{"formula": "centrosymmetric orthorhombic (Pbcn) HfO2 with Al dopants on 12.5% of the metal sites and dopant-compensating vacancies on 3.12% of the O sites", "case": "film constrained in plane to the (001) net of the polar phase, biaxially strained by 0%, own lowest-energy orientation, alloy modeled by one Hf28Al4O62 SQS", "xc": "HSE06 on r²SCAN+rVV10 geometries", "remark": "not checked against measurements; a more distorted form of the stress-free polar phase is lower", "energy relative to the polar Pca21 film [meV per formula unit]": -25.7}
{"formula": "yttrium-doped HfO2, monoclinic P21/c polymorph, 6.25% cation-site substitution, 1.56% of O sites vacant as compensation", "case": "film constrained in plane to the (001) net of the polar phase, biaxially strained by +2%, own lowest-energy orientation, alloy modeled by one Hf30Y2O63 SQS", "xc": "HSE06 on r²SCAN+rVV10 geometries", "remark": "not checked against measurements", "energy relative to the polar Pca21 film [meV per formula unit]": -82.6}
{"formula": "vacancy-compensated Sr-doped Pca2₁ Hf0.5Zr0.5O2, Sr on 3.12% of cation sites and vacancies on 1.56% of O sites", "case": "film constrained in plane to the (111) net of the polar phase, biaxially strained by -2%, own lowest-energy orientation, alloy modeled by one Zr16Hf15SrO63 SQS", "xc": "r2SCAN", "remark": "not checked against measurements", "energy relative to the polar Pca21 film [meV per formula unit]": 0.0}
{"formula": "vacancy-compensated Nd-doped Pca2₁ ZrO2, Nd on 6.25% of cation sites and vacancies on 1.56% of O sites", "case": "film constrained in plane to the (111) net of the polar phase, biaxially strained by 0%, own lowest-energy orientation, alloy modeled by one Zr30Nd2O63 SQS", "xc": "HSE06 on r²SCAN+rVV10 geometries", "remark": "not checked against measurements", "energy relative to the polar Pca21 film [meV per formula unit]": 0.0}
{"formula": "barium-doped Hf0.5Zr0.5O2, monoclinic P21/c polymorph, 3.12% cation-site substitution, 1.56% of O sites vacant as compensation", "case": "film constrained in plane to the (111) net of the polar phase, biaxially strained by -1%, own lowest-energy orientation, alloy modeled by one Zr16Hf15BaO63 SQS", "xc": "PBEsol", "remark": "not checked against measurements; the monoclinic phase is strongly distorted", "energy relative to the polar Pca21 film [meV per formula unit]": 31.4}
{"formula": "Ce-substituted Hf0.5Zr0.5O2 (monoclinic, P21/c) with a Ce cation fraction of 12.5%", "case": "film constrained in plane to the (001) net of the polar phase, biaxially strained by 0%, own lowest-energy orientation, alloy modeled by one Hf14Zr14Ce4O64 SQS", "xc": "HSE06 on r²SCAN+rVV10 geometries", "remark": "not checked against measurements", "energy relative to the polar Pca21 film [meV per formula unit]": -29.4}
{"formula": "antipolar orthorhombic (Pbca) HfO2 with Ti on 12.5% of the cation sites", "case": "clamped to the polar phase's (001) plane at -2% biaxial strain, in its own lowest orientation, one quasi-random Hf28Ti4O64 cell", "xc": "r2SCAN", "remark": "not checked against measurements", "energy relative to the polar Pca21 film [meV per formula unit]": -28.7}
{"formula": "tetragonal (P42/nmc) Hf0.5Zr0.5O2", "case": "clamped to the polar phase's (101) plane at 0% biaxial strain, in its own lowest orientation, one quasi-random Hf16Zr16O64 cell", "xc": "PBEsol", "remark": "the same calculation in r2SCAN+rVV10 missed its lab check", "energy relative to the polar Pca21 film [meV per formula unit]": 51.8}
{"formula": "vacancy-compensated Be-doped Pca2₁ Hf0.5Zr0.5O2, Be on 3.12% of cation sites and vacancies on 1.56% of O sites", "case": "film constrained in plane to the (001) net of the polar phase, biaxially strained by +2%, own lowest-energy orientation, alloy modeled by one Zr16Hf15BeO63 SQS", "xc": "PBEsol", "remark": "not checked against measurements", "energy relative to the polar Pca21 film [meV per formula unit]": -14.8}
{"formula": "tetragonal (P42/nmc) HfO2 with La on 6.25% of the cation sites and Nb on 6.25% of the cation sites", "case": "clamped to the polar phase's (001) plane at 0% biaxial strain, in its own lowest orientation, one quasi-random Hf28La2Nb2O64 cell", "xc": "r²SCAN+rVV10", "remark": "this method missed its lab check; the tetragonal cell is distorted, and is tetragonal only on average", "energy relative to the polar Pca21 film [meV per formula unit]": 42.0}
{"formula": "antipolar orthorhombic Pbca HfO2 with a calcium cation fraction of 6.25% and a compensating oxygen-vacancy concentration of 3.12% of O sites", "case": "film constrained in plane to the (111) net of the polar phase, biaxially strained by 0%, own lowest-energy orientation, alloy modeled by one Hf30Ca2O62 SQS", "xc": "r²SCAN+rVV10", "remark": "not checked against measurements", "energy relative to the polar Pca21 film [meV per formula unit]": -20.0}
{"formula": "antipolar orthorhombic HfO2 (space group Pbca) with an anion-site N fraction of 3.12% and a compensating O-site vacancy fraction of 1.56%", "case": "lattice-matched to the (001) plane of the polar phase at -2% biaxial strain, in its own lowest-energy orientation, Hf32O61N2 supercell", "xc": "r2SCAN", "remark": "not checked against measurements", "energy relative to the polar Pca21 film [meV per formula unit]": -45.2}
{"formula": "oxygen-deficient tetragonal Hf0.5Zr0.5O2 (P42/nmc), 1.56% of O sites vacant with no charge compensation", "case": "film constrained in plane to the (001) net of the polar phase, biaxially strained by 0%, own lowest-energy orientation, alloy modeled by one Hf16Zr16O63 SQS", "xc": "r2SCAN", "remark": "the same calculation in r2SCAN+rVV10 missed its lab check", "energy relative to the polar Pca21 film [meV per formula unit]": 57.5}
{"formula": "ZrO2, polar orthorhombic phase (Pca21)", "case": "in-plane cell vectors of the polar phase's (011) plane scaled by +3% biaxial strain, own orientation of lowest energy", "xc": "HSE06 on r²SCAN+rVV10 geometries", "remark": "not checked against measurements", "energy relative to the polar Pca21 film [meV per formula unit]": 0.0}
{"formula": "antipolar orthorhombic Pbca HfO2 with a magnesium cation fraction of 6.25% and a compensating oxygen-vacancy concentration of 3.12% of O sites", "case": "film constrained in plane to the (111) net of the polar phase, biaxially strained by 0%, own lowest-energy orientation, alloy modeled by one Hf30Mg2O62 SQS", "xc": "PBEsol", "remark": "not checked against measurements", "energy relative to the polar Pca21 film [meV per formula unit]": -8.4}
{"formula": "Ce-doped antipolar orthorhombic Pbca ZrO2 with 6.25% of the cation sites occupied by Ce", "case": "film constrained in plane to the (001) net of the polar phase, biaxially strained by +2%, own lowest-energy orientation, alloy modeled by one Zr30Ce2O64 SQS", "xc": "r²SCAN+rVV10", "remark": "not checked against measurements", "energy relative to the polar Pca21 film [meV per formula unit]": -14.3}
{"formula": "antipolar orthorhombic Pbca ZrO2 with a gallium cation fraction of 6.25% and a compensating oxygen-vacancy concentration of 1.56% of O sites", "case": "film constrained in plane to the (001) net of the polar phase, biaxially strained by +2%, own lowest-energy orientation, alloy modeled by one Zr30Ga2O63 SQS", "xc": "r²SCAN+rVV10", "remark": "not checked against measurements", "energy relative to the polar Pca21 film [meV per formula unit]": 2.2}
{"formula": "vacancy-compensated Er-doped Pca2₁ Hf0.5Zr0.5O2, Er on 6.25% of cation sites and vacancies on 1.56% of O sites", "case": "film constrained in plane to the (001) net of the polar phase, biaxially strained by +2%, own lowest-energy orientation, alloy modeled by one Hf15Zr15Er2O63 SQS", "xc": "PBEsol", "remark": "not checked against measurements", "energy relative to the polar Pca21 film [meV per formula unit]": -13.6}
{"formula": "Sn-substituted HfO2 (monoclinic, P21/c) with a Sn cation fraction of 6.25%", "case": "film constrained in plane to the (111) net of the polar phase, biaxially strained by 0%, own lowest-energy orientation, alloy modeled by one Hf30Sn2O64 SQS", "xc": "PBEsol", "remark": "not checked against measurements; the monoclinic phase is strongly distorted", "energy relative to the polar Pca21 film [meV per formula unit]": 22.4}
{"formula": "charge-compensated La-doped tetragonal Hf0.5Zr0.5O2 (P42/nmc) with La on 12.5% of cation sites and vacancies on 3.12% of O sites", "case": "film constrained in plane to the (111) net of the polar phase, biaxially strained by 0%, own lowest-energy orientation, alloy modeled by one Hf14Zr14La4O62 SQS", "xc": "r²SCAN+rVV10", "remark": "this method missed its lab check; the tetragonal cell is distorted, and is tetragonal only on average", "energy relative to the polar Pca21 film [meV per formula unit]": -29.9}
{"formula": "antipolar orthorhombic Pbca HfO2 with a gadolinium cation fraction of 6.25% and a compensating oxygen-vacancy concentration of 1.56% of O sites", "case": "film constrained in plane to the (111) net of the polar phase, biaxially strained by 0%, own lowest-energy orientation, alloy modeled by one Hf30Gd2O63 SQS", "xc": "r²SCAN+rVV10", "remark": "not checked against measurements", "energy relative to the polar Pca21 film [meV per formula unit]": -15.2}
{"formula": "polar orthorhombic (Pca21) ZrO2 with Lu on 6.25% of the cation sites and compensating vacancies on 1.56% of the O sites", "case": "clamped to the polar phase's (001) plane at -2% biaxial strain, in its own lowest orientation, one quasi-random Zr30Lu2O63 cell", "xc": "HSE06 on r²SCAN+rVV10 geometries", "remark": "not checked against measurements", "energy relative to the polar Pca21 film [meV per formula unit]": -22.6}
{"formula": "charge-compensated La-doped tetragonal HfO2 (P42/nmc) with La on 12.5% of cation sites and vacancies on 3.12% of O sites", "case": "film constrained in plane to the (001) net of the polar phase, biaxially strained by +2%, own lowest-energy orientation, alloy modeled by one Hf28La4O62 SQS", "xc": "r2SCAN", "remark": "the same calculation in r2SCAN+rVV10 missed its lab check; the polar phase is strongly distorted; the tetragonal cell is distorted, and is tetragonal only on average", "energy relative to the polar Pca21 film [meV per formula unit]": -11.9}
{"formula": "monoclinic (P21/c) ZrO2 with Ba on 6.25% of the cation sites and compensating vacancies on 3.12% of the O sites", "case": "clamped to the polar phase's (001) plane at -2% biaxial strain, in its own lowest orientation, one quasi-random Zr30Ba2O62 cell", "xc": "PBEsol", "remark": "not checked against measurements", "energy relative to the polar Pca21 film [meV per formula unit]": -17.6}
{"formula": "antipolar orthorhombic Pbca HfO2 with a neodymium cation fraction of 6.25% and a compensating oxygen-vacancy concentration of 1.56% of O sites", "case": "film constrained in plane to the (111) net of the polar phase, biaxially strained by +2%, own lowest-energy orientation, alloy modeled by one Hf30Nd2O63 SQS", "xc": "LDA", "remark": "not checked against measurements", "energy relative to the polar Pca21 film [meV per formula unit]": -16.4}
{"formula": "tetragonal (P42/nmc) HfO2 co-doped with 6.25 at.% Al and 6.25 at.% Nb (cation basis)", "case": "film constrained in plane to the (001) net of the polar phase, biaxially strained by 0%, own lowest-energy orientation, alloy modeled by one Hf28Al2Nb2O64 SQS", "xc": "HSE06 on r²SCAN+rVV10 geometries", "remark": "the same calculation in r2SCAN+rVV10 missed its lab check; the tetragonal cell is distorted, and is tetragonal only on average", "energy relative to the polar Pca21 film [meV per formula unit]": 22.7}
{"formula": "antipolar orthorhombic Pbca ZrO2 with a gadolinium cation fraction of 12.5% and a compensating oxygen-vacancy concentration of 3.12% of O sites", "case": "film constrained in plane to the (001) net of the polar phase, biaxially strained by +2%, own lowest-energy orientation, alloy modeled by one Zr28Gd4O62 SQS", "xc": "r²SCAN+rVV10", "remark": "not checked against measurements; a more distorted form of the stress-free polar phase is lower", "energy relative to the polar Pca21 film [meV per formula unit]": -27.8}